First-principles data

cubic NiSi2 (Fm-3m, no. 225), Mo_Ni
functional: PBEsol on r²SCAN geometries
remark: not checked against measurements
Mo impurity formation energy, referenced to bulk Mo and bulk Ni: 1.67 eV